Calculated properties

At the HSE06 level, the (010) surface of NiCuAl (Cmcm) (11.7 Å film) shows an electron work function of 4.64 eV.

According to r2SCAN, the (10$\bar{1}$0) surface plane of hafnium palladium arsenide HfPdAs (P$\bar{6}$2m) (11.5 Å film) has an electron work function of 3.93 eV.

At the LDA level, the (11$\bar{2}$0) surface plane of nickel indium tin antimonide Ni$_6$In$_2$SnSb (P$\bar{6}$m2) (6.2 Å film) shows an electron work function of 4.78 eV.

At the HSE06 level, the (1 0 1) surface plane of titanium vanadium germanide Ti$_4$VGe$_3$ (I4/mcm) (11.1 Å film) shows an electron work function of 3.81 eV.

According to r2SCAN+SOC, As on the Te site (AsTe) (site 3 of 3) in a sheet of HfZr$_2$Se$_3$Te$_3$ (1 in 9) has an electron work function of 5.44 eV.

At the HSE06 level, the (10-10) surface of NbMoSi (P-62m) (17.9 Å film) shows an electron work function of 4.29 eV.

At the r2SCAN level, the (10$\bar{1}$0) surface plane of HfZr$_2$Ru$_3$ intermetallic (P$\bar{3}$m1) (7.9 Å film) shows an electron work function of 3.53 eV.

At the r2SCAN level, a (100) film of Ba3Pd7In2 (about 14 Å thick (on the ordered crystal's own axes), with Mg for the outermost In) (remark: doubtful: a label or description may not fit the structure that was computed) shows an electron work function of 3.18 eV.

According to HSE06, the (1 1 0) surface plane of RuCo$_2$Al$_3$ intermetallic (P4/mmm) (6.1 Å film) (remark: doubtful: the cells may be in different spin or electronic states, so their differences needn't come from the stated change) has an electron work function of 4.74 eV.

According to r2SCAN, the (0001) surface plane of Mg$_4$PdZn$_2$ intermetallic (R$\bar{3}$m) (21.6 Å film) has an electron work function of 3.35 eV.

According to PBEsol, the (1 0 0) surface plane of PtPd$_4$Cu$_4$ intermetallic (I4/mmm) (8.0 Å film) has an electron work function of 4.92 eV.

According to LDA, the (0 0 1) surface plane of Ta$_2$Rh$_2$In intermetallic (I4/mmm) (8.4 Å film) has an electron work function of 4.09 eV.

At the r2SCAN level, the (100) surface of SrPdAuSn2 (P4/nmm) (9.3 Å film) shows an electron work function of 4.01 eV.

At the HISS level, the (1 1 0) surface plane of Zr$_4$NS (I4$_1$md) (8.4 Å film) shows an electron work function of 3.05 eV.

According to HSE06, the (0001) surface plane of manganese gallium silicide Mn$_2$Ga$_2$Si (P$\bar{3}$m1) (5.0 Å film) has an electron work function of 4.41 eV.

At the vdW-DF2 level, the (0 0 1) surface plane of TiTa$_5$W$_6$ intermetallic (Immm) (13.6 Å film) shows an electron work function of 4.45 eV.